When the reaction O-H* + SiH3(NsBu2) → O-SiH2(NsBu2)* + H2 (first ligand exchange; NsBu2 = di-sec-butylamido) on SiO2(101) (α-cristobalite, 4.9 single silanols/nm²) (lateral cell size 1.63 nm²) is calculated with r2SCAN+rVV10, the change in zero-point energy from the adsorbed initial state to the transition state is -0.07 eV, the zero-point energy of the transition state relative to that of the isolated reactants is -0.06 eV, the ZPE correction to the pre-reaction adsorption energy is 0.01 eV and the ΔZPE (separated reactants → separated products) is -0.18 eV.
We ran r2SCAN+rVV10 on the reaction Ga(C2H5)2* → GaC2H5* + H* + C2H4(g) (β-hydride elimination; the group's β H atom goes to a surface Ga atom that is three or more bonds from its site) at two bonded surface atoms (Ga-H and As-Ga(C2H5)2) on GaAs (110) surface, otherwise clean (lateral cell area of 1.35 nm²) and found that its change in activation barrier due to zero-point energy is -0.17 eV and its zero-point correction to ΔE_rxn, to the separated products is -0.21 eV.